Computed values

Calculations on ordered In1.5Al0.5PN [Amm2, #38] with DFT-PBE yield an atomic volume of 19.2 Å³/atom.
Calculations on TaLiO3 [R3, #146] (R3-type order, 61% pairs of dissimilar atoms) with DFT-PBE yield a D_calc of 6.571 g/cc, a mean NN distance of 1.926 Å, a cell length a of 5.269 Å and a c lattice constant of 29.74 Å. Measurements on TaLiO3 (trigonal (3m), R3c) find a density of 7.46 g/cm³ (single crystal).
With HSE03, we obtain for wurtzite AlP a calculated band gap E_g of 2.50 eV. In the lab, AlP (F-43m) shows a band gap of 2.45 eV (300 K).
Calculations on CuAlNF [P3m1] with DFT (r2SCAN) yield a calculated E_g (direct) of 1.625 eV.
Calculations on FeCrAs2 [P-3m1, #164] with DFT-PBE yield a calculated band gap E_g of 0.00 eV.
Calculations on NaInO2 [R-3m] (+2% uniaxial strain along [11-20], other dimensions held) with DFT-PBEsol yield an E(ε) − E(0) of 3.018 meV atom⁻¹ and a longitudinal stress in uniaxial tension (+) or compression (−) of 4.159 GPa.
Calculations on a sheet of BiSbS3 with DFT-PBEsol (remark: doubtful) yield a conduction band minimum below the vacuum level of 5.39 eV.
Calculations on Sc2Y2La2O9 [P3m1, #156] with DFT (LDA) yield a conduction-band effective mass of 1.56 m_e.
Calculations on Rb3Sb [Fm-3m, #225] (pressurized to 2 GPa) with GW (G₀W₀@PBE) yield a calculated band gap E_g of 2.16 eV. When Rb3Sb (cubic) is measured, the band gap is 1.0 eV (p-type).
With DFT-PBE, we obtain for Pb2Os3La [P6/mmm, #191] a N(E) within ~0.2 eV of E_F of 1.288 states/eV per atom, a spin polarisation of the electronic states near the Fermi level of -3.09 % and a maximum atom-resolved spin moment of 0.113 Bohr magnetons.
With SevenNet-l3i5 (machine-learned potential), we obtain for Sr3Ir2O7 [Ccce] (+1% uniaxial strain along [100]) an atomic volume of 13.7 Å³/atom.
Calculations on ordered ZnSe0.4Te0.6 [R3m, #160] (-3.6% (0001) biaxial strain) with DFT-PBEsol yield an atomic volume of 24.5 Å³/atom.